First-principles data

Compound & Case & Method & Remark & Energy change on desorption of the gaseous product [eV] \\
\hline
amorphous SiO$_2$ (4.1 OH/nm²) & etch step (*O)SiF3 + HF(g) → *OH + SiF4(g) (HF breaking the last Si-O back bond, with a neighbouring group of the surface as the proton's relay; once the site has reacted with 1 HF), starting geometry around one Si atom: Si-F bonds of 1.56, 1.57 and 1.57 Å, Si-O bond of 1.59 Å, in a cell of 1.45 nm² & rev-vdW-DF2//r2SCAN+rVV10 & not checked against measurements; a better way to the gas may need less; one patch of a glass that a learned potential made; one site of one small amorphous model; the surface is metastable, as it has a lower form & 0.28 \\